When the reaction B-N + HF → B-F + H-N of one molecule with one B-N bond in amorphous sp²-bonded BN (at one 1.44 Å bond picked as typical, with the attacked B bonded to 3 N, and the leaving N to 3 B at angles of 104° and 120° to the bond) is calculated with r2SCAN on r2SCAN+rVV10 geometries (remark: the same calculation in r2SCAN+rVV10 missed its lab check on reaction energies; the glass is a bond-switching model; the molecule falls apart with no barrier), the reaction energy (from the free gas and the empty glass, negative if favourable) is -0.67 eV.
When *AlH(CH3)2 → *AlH(CH3) + *CH3 on the Al-terminated (110) facet of Al3Ta is calculated with RPBE//rev-vdW-DF2 (remark: this method puts whole depositions too far uphill), the reaction energy (each species adsorbed separately) is 0.15 eV.
When ligand dissociation (Al(N(CH3)2)3F* → Al(N(CH3)2)2F* + N(CH3)2*) on the Al/Rh termination of RhAl(110) is calculated with optB88-vdW//rev-vdW-DF2 (remark: this method puts whole depositions too far uphill), the reaction energy (each species adsorbed separately) is -0.46 eV.
When the reaction Ru(chd)(CO)3 → Ru(chd)(CO)2* + CO* (Ru(chd)(CO)3 = tricarbonyl(1,3-cyclohexadiene)ruthenium) at a full inhibitor layer of acetic acid (bound by AcOH → C2H3O2* + ½ H2; 5.6 per nm²), less one molecule per cell, on bare TiN(100) slab (1.78 nm² of surface per supercell) is calculated with r2SCAN+rVV10 (remark: not checked against measurements; its electronic state is in doubt), the reaction energy (from the separated reactants to the adsorbed products) is -0.26 eV.
We ran RPBE//rev-vdW-DF2 on hydrogenation of the surface acac ligand to Hacac* by N2H4*, leaving NH2NH*, on Ru(0001) (Hacac: acetylacetone (enol), acac: acetylacetonate) (remark: not checked against measurements) and found that its reaction energy (each species adsorbed separately) is -0.13 eV.
When the dissociation of adsorbed CH3CCH into adsorbed CH3CC and H on Mo/N-terminated β-Mo2N(001) is calculated with optB88-vdW//rev-vdW-DF2 (remark: not checked against measurements), the reaction energy (each species adsorbed separately) is -0.03 eV.
We ran optB88-vdW//r2SCAN+rVV10 on the reaction O-H* + Hf(NMe2)4 → O-Hf(NMe2)3* + HNMe2 (Hf(NMe2)4 = tetrakis(dimethylamido)hafnium) at a full inhibitor layer of butanethiol (bound by BuSH → C4H9S* + H*; 0.7 per nm²) on dried amorphous SiO2 with 1.4 × 10¹⁴ free OH/cm² and strained, exposed surface Si (1.45 nm² of surface per supercell) (remark: not checked against measurements; one patch of a glass that a learned potential made; the slab has a lower form) and found that its reaction energy (from the separated reactants to the adsorbed products) is -2.42 eV and its reaction energy (from the separated reactants to the separated products) is -1.73 eV.
When the reaction OSiO* → SiO* + O* on Ru/Si-terminated CsCl-type RuSi(110) is calculated with rev-vdW-DF2 (remark: not checked against measurements; the surface itself rearranges; a pose that displaces a surface atom is lower), the reaction energy (each species adsorbed separately) is 0.81 eV.